DFT results

crystal; space group; case; functional; remark; result
formation of [Bi(C₂H₃O₂)(H₂O)₆]²⁺ and 2 H₂O from [Bi(H₂O)₈]³⁺ and C₂H₃O₂⁻ in aqueous solution; -; ligand, in any protonation state: acetate; ωB97M-V/SMD//B3LYP-D4 with 12 explicit outer waters plus a DLPNO-CCSD(T) correction found without them; "the same calculation in ωB97M-V/SMD missed its lab check; the method's mean absolute error on like measurements is 2.3 log units; a structure keeps a stray imaginary mode"; binding constant expressed as log10 K at 25 °C 6.6
amorphous mixed oxide of indium, gallium and zinc in the atomic proportions 3:1:1; -; "O atom (bonded to 2 In and 2 Ga; 2.77 Å from the defect) at interstitial H (charge -1; as H on metal; nearest metals Zn at 1.7 Å, In at 1.9 Å, In at 3.0 Å, In at 3.3 Å and Ga at 3.4 Å)"; r²SCAN; "such values missed their lab check; a learned potential made the glass; usually not the lowest form at this charge"; "¹⁷O quadrupolar coupling constant C_Q 3.27 MHz; asymmetry parameter η of the electric field gradient tensor 0.69"
β-Si₃N₄ (0001) with surface densities of 6.0 nm⁻² for NH₂ and 6.0 nm⁻² for NH; -; "N atom (in C6H23HfN6Ti; bonded to 2 C and Ti; one of 3 alike) of the adsorbed product of the step Hf-N-H* + Ti(NMe2)4 → Hf-N-Ti(NMe2)3* + HNMe2 (earlier: HfCl4 binds at N-H and loses Cl as HCl, then NH3 replaces the grafted group's Cl with NH2, releasing HCl (three times)), coverage = 0.67/nm2"; HSE06 ΔSCF on r²SCAN+rVV10 geometries; "its lab check passed, but had no case like this; the product may have lower forms"; "N 1s core-level binding energy (CLBE, from the surface's pre-adsorption vacuum level, aligned to one measured peak) 401.00 eV; N 1s chemical shift referenced to the substrate's own N 1s line 0.57 eV"
gaseous CF3COOH; -; name: trifluoroacetic acid; CCSD(T)//ωB97X-D3(BJ); -; "vertical IE 12.07 eV; adiabatic ionisation energy 11.61 eV"
the aqueous cleavage of the Si-N bond of Si(NH2)F2-N(SiH3)2 (a cluster model of silicon nitride) by acid hydrolysis with H3O⁺; -; 3 further explicit waters, etchant at 1 mol/L, associative path; ωB97M-V/SMD//B3LYP-D4; this method missed its lab check; "G(reactant complex) − G(separated reactants) at 25 °C 29.9 kJ/mol; ΔG of TS1 for Si-O bond formation at 25 °C with respect to the separate reactants 35.9 kJ/mol; ΔG of the first intermediate (adduct) vs. separated reactants at 25 °C -1.1 kJ/mol; Gibbs energy ΔG of the 2nd intermediate (addition complex) relative to the infinitely separated reactants at 25 °C -1.7 kJ/mol; free energy of the H-transfer transition state TS3 relative to the isolated reactants at 25 °C 18.9 kJ/mol; Int3 adduct free energy vs. free reactants (25 °C) -8.9 kJ/mol"
ZrCp(NMe2)3 adsorbed on bare monoclinic ZrO2(-111); -; molecular adsorbate, areal density 0.75 nm⁻²; ωB97M-V//r²SCAN+rVV10; not checked against measurements; E_ads (negative for stable adsorption) -3.06 eV
amorphous InGaZnO4 of low density (5.24 g/cm³); -; Zn atom (bonded to 4 O at 1.95 to 2.18 Å), defect-free, quenched sample 4; LAK on r²SCAN geometries; "such values missed their lab check; a learned potential made the glass"; nuclear quadrupole coupling constant C_Q of ⁶⁷Zn 25.6 MHz
amorphous In-Ga-Zn oxide (In:Ga:Zn = 5:1:6); -; "O atom (bonded to 3 In and 1 Zn; to 4 In and 1 Zn without the defect; 3.54 Å from the defect) at an O vacancy (charge 0; the missing O was bonded to 4 In; nearest metals In at 1.5 Å, In at 2.1 Å, In at 2.2 Å, In at 2.6 Å and Zn at 3.7 Å)"; HSE06 on r²SCAN geometries; "such values missed their lab check; a learned potential made the glass"; ¹⁷O quadrupolar coupling constant C_Q 1.92 MHz
clean NiSi(010) with adsorbed SiH₃Cl, face indexed in Pnma with b the shortest axis; -; molecular adsorbate, areal density 0.89 nm⁻²; r²SCAN+rVV10; "partly dissociated, with a bond stretched by over 18%; the thin slab distorts; the surface is metastable, as it has a lower form; at best metastable, as a reacted form is lower in r2SCAN+rVV10"; "sum of the net atomic Bader charges over the adsorbate -0.90 e; adsorbate-induced work function change 0.07 eV"
excess Cu atom in non-crystalline SrTiO₃; -; q = +1, EF = Eg/2 above the VBM, average of the lowest-energy sites of all cells; PBEsol on r²SCAN geometries; "not checked against measurements; a learned potential made the glass"; "solution energy with bulk copper as the reference state 0.42 eV; solution energy relative to a free Cu atom -3.66 eV"
CH3CH2NHCH3 adsorbed on Ru(0001); -; -; RPBE//rev-vdW-DF2; the same calculation in rev-vdW-DF2 missed its lab check; "adsorption energy (negative values indicate binding) -0.25 eV; formation energy referenced to gas-phase CH₄, NH₃ and H₂ 2.65 eV"
amorphous mixed oxide of indium, gallium and zinc in the atomic proportions 2:1:1; -; O atom (bonded to 2 In and 2 Zn at 1.97 to 2.24 Å), undefected host, quenched structure no. 5; HSE06 on r²SCAN geometries; "such values missed their lab check; a learned potential made the glass"; ¹⁷O quadrupolar coupling constant C_Q -2.14 MHz
isolated system of one neutral carbon atom and one neutral arsenic atom; -; b = 0 trajectory on the lowest electronic state found, as a function of relative translational energy; scalar-relativistic Hartree-Fock; not checked against measurements; "r_min at 1 eV 1.401 angstrom; r_min at 3 eV 1.334 angstrom; r_min at 10 eV 1.200 angstrom; r_min at 30 eV 1.024 angstrom; r_min at 100 eV 0.777 angstrom; r_min at 300 eV 0.557 angstrom"
Mo(110) slab with a p(2×1) array of O adatoms in threefold-coordinated hollows (½ monolayer); -; "C atom (bonded to 2 H, C and Al; C-C 1.53 Å, C-Al 2.03 Å) of intact adsorbed AlEt3, coverage = 0.89/nm2"; RPBE ΔSCF on r²SCAN+rVV10 geometries; "its lab check passed, but had no case like this; at best metastable, as a reacted form is lower"; binding energy Eb of the carbon 1s level with respect to the Fermi energy after calibration to one experimental line 283.07 eV
Si₀.₅Ge₀.₅(100)-(2×1):H with one H per dimer atom; -; O atom (bonded to 2 Si of the surface) of reacted RuO4 (split into O3Ru (on Ge and Si) and O (on Si)), coverage = 0.82/nm2; r²SCAN ΔSCF on r²SCAN+rVV10 geometries; "its lab check passed, but had no case like this; one random arrangement of the alloy; other products may be lower"; O 1s core-level binding energy (CLBE, from the surface's pre-adsorption vacuum level, aligned to one measured peak) 535.80 eV
baddeleyite-type HfO₂; -; substitutional Co on the Hf site, charge +1, spin 1, about C1 symmetry, nucleus: Hf with 7 O at 2.03 to 2.24 Å, 3.11 Å from the atom with the most spin; r²SCAN on HSE06 geometries; "a lower, rearranged state exists; the ground state is unsure"; atomic spin population (Voronoi partitioning) 0.000 electrons
CHCHC* → CCHC* + H* on the Al-terminated Al₃Ta(110) surface; -; -; optB88-vdW//rev-vdW-DF2; not checked against measurements; reaction energy at infinite separation of the adsorbed species 0.67 eV
bixbyite In₂O₃; -; substitutional Mg on the In site complexed with a vacant O site, charge +2, spin 1/2, on the In site with 6 O at a mean 2.19 Å, about C1 symmetry, nucleus: In with 5 O at 2.10 to 2.21 Å, 2.61 Å from the atom with the most spin; DD-PBE0 on HSE06 geometries; the isotropic part lacks core polarization; "Fermi contact hyperfine parameter a of ¹¹⁵In -150 MHz; anisotropic ¹¹⁵In hyperfine interaction constant b (A∥ = a + 2b) 1.11 MHz"
diamond (C); -; substitutional Ir impurity, defect charge +1, concentration 1e20 cm⁻³, carrier-phonon scattering not included; PBEsol (partly with r²SCAN force constants) + T-matrix and Boltzmann transport; "the same calculation in r2SCAN missed its lab check on dopants that give free carriers; from a small supercell, whose images affect the defect strongly"; "kL (T = 200 K) 515 W/(m K); kL (T = 400 K) 468 W/(m K); kL (T = 600 K) 420 W/(m K)"
CH₂* → CH* + H* on the Si-terminated TaSi₂(101̄2) surface; -; -; harmonic transition-state theory on rev-vdW-DF2; this method missed its lab check on barriers; log₁₀(k_−1/s⁻¹), reverse step, per site with θ = 1 for each reacting adsorbate, T = 300 °C 7.3
Si(100)-(2×1) with one NH₂ and one H coadsorbed on each dimer in a non-alternating arrangement along the row; -; "C atom (in C2H4O2; bonded to 2 O and C, and to Si of the surface) of reacted acetic acid (inserted into a surface Si-Si bond), coverage = 0.85/nm2"; r²SCAN ΔSCF on r²SCAN+rVV10 geometries; "not checked against measurements; other products may be lower"; "ΔBE(C 1s) vs. C bonded to 2 O and C in AcOH(g) -3.91 eV; initial-state C 1s CLS vs. C with 2 O and one C as nearest neighbors in AcOH vapor -0.80 eV; ΔBE_final-state(C 1s) vs. C bonded to 2 O and C in AcOH(g) -3.11 eV"
transition state in the aqueous cleavage of the Al-N bond of [Al(OH)3-NH2]⁻ (a cluster model of AlN in an alkali) by water; -; "3 further explicit waters, in pure water, hydrolysis; at this point: Al-N breaks"; ωB97M-V/SMD//B3LYP-D4; -; "WBI(Al–N_leaving) 0.15; net atomic charge of the aluminum centre from intrinsic atomic orbitals 1.46 e; IAO atomic charge on the departing N atom -0.83 e"
gas-phase dissociative ionization e⁻ + RuEt → Ru + C2H5⁺ + 2 e⁻; -; -; ωB97M-V//ωB97X-D3(BJ); "not checked against measurements; a species has a lower, rearranged form; an atom's spin-orbit lowering may be too small"; 0 K thermochemical limit for the reaction 10.14 eV
one He atom on free-standing graphene with a divacancy whose 4 rim atoms are replaced by O; -; -; RPBE-D3(0) on r²SCAN+rVV10 geometries; "r2SCAN+rVV10 missed its lab check on the few such cases measured; partly strain, at r2SCAN+rVV10's lattice constant"; "ΔETS for permeation (vs. free gas) 1.53 eV; translocation barrier measured from the physisorption minimum 1.56 eV"
B2 RuGa; Pm-3m; -; r²SCAN + Boltzmann transport with electron-phonon scattering; this method missed its lab check; "electron-phonon resistivity ρe-ph at T = 295 K 10.3 μΩ cm; carrier mean free path of the electrons at 295 K, as the ρλ product over the electron-phonon resistivity 5.67 nm"
HfO₂:In (Pca2₁, 12.5% cation-site substitution, 3.12% of O sites vacant for charge balance); -; zero stress, one Hf₂₈In₄O₆₂ SQS supercell, coherent switching, oxygen moving across the cation planes, Pbcm pathway; r²SCAN+rVV10; -; "average relative displacement of anions and cations on polarization reversal 0.735 angstrom; mean effective charge of an anion over its switching displacement -2.03 e"
MAX-phase GaTi₂N; -; cell and coordinates from the r²SCAN meta-GGA; r²SCAN; -; "(ρ₀λ)_a, constant mean free path 16.0 ×10⁻¹⁶ Ω m²; product of bulk resistivity and electron mean free path for current along c, with constant mean free path 14.0 ×10⁻¹⁶ Ω m²; ρ0λ from the directionally averaged conductivity in the constant-mean-free-path approximation 15.3 ×10⁻¹⁶ Ω m²"
antiparallel bilayer of H-MoTe2 with its upper layer shifted 1/6 of the cell's long diagonal from AbA AcA stacking; -; sites lettered from the bottom, anions in capitals, AbA BaB is at 1/3; r²SCAN+rVV10; not checked against measurements; "stacking energy relative to AbA BaB 60.81 meV per unit cell; interlayer distance between facing atomic planes 3.948 angstrom"
isolated system of one neutral manganese atom and one neutral lanthanum atom; -; lowest-energy electronic solution found, classical scattering integral over the repulsive part of the pair potential, energy as ECM; scalar-relativistic ωB97M-V; not checked against measurements; "cross section for momentum transfer at an energy of 100 eV 4.05 Å²; cross section for momentum transfer at an energy of 300 eV 2.65 Å²; cross section for momentum transfer at an energy of 1000 eV 1.49 Å²; cross section for momentum transfer at an energy of 3000 eV 0.793 Å²"
TiN/Al₀.₆₇Sc₀.₃₃N/TiN stack in short circuit ((0001)-oriented wurtzite film, Ti-terminated (111) electrodes); -; 8 cation planes thick, ordered alloy with zigzag chains of the rarer cation, rock-salt TiN strained to fit the film, abrupt single-domain model, with 2/3 N added for each outermost cation at its top interface, polarized toward the top interface, at the interface that the polarization points toward; r²SCAN+rVV10; "not checked against measurements; the electrode is strained by up to 5.6%"; "density of atomic contacts across the interface between film-side Sc and electrode-side Ti 10.9 per nm²; minimum Sc(film)–Ti(electrode) interatomic distance d_min 3.20 angstrom; average length of interfacial contacts between Sc atoms of the film and Ti atoms of the electrode 3.37 angstrom"
gas-phase reaction TeHMe → Te + CH4; -; -; ωB97M-V//PBE0-D3(BJ); "not checked against measurements; spin-orbit coupling is treated only roughly"; "reaction enthalpy ΔHr at T = 298 K 53.3 kJ/mol; free energy change ΔG for the reaction at 298 K, 1 bar 26 kJ/mol; free energy change ΔG for the reaction at 500 K, 1 bar 8 kJ/mol; free energy change ΔG for the reaction at 700 K, 1 bar -9 kJ/mol"
electron-impact cracking of CoOF gas to CoO⁺ + F + 2e⁻; -; -; B2GP-PLYP-D3(BJ)//ωB97X-D3(BJ); not checked against measurements; 0 K thermochemical limit for the reaction 13.76 eV